Computed values

2H-AlN, substitutional magnesium impurity at the aluminum site next to a substitutional titanium impurity at the aluminum site, charge -1, spin 1/2, about Cs symmetry, nucleus: Al with 4 N at 1.85 to 1.90 Å, 3.18 Å from the atom with the most spin, mean of 2 alike
functional: r2SCAN on HSE06 geometries
quadrupole coupling eQVzz/h of ²⁷Al: 2.22 MHz
net spin on the atom (in its Voronoi cell): 0.006 electrons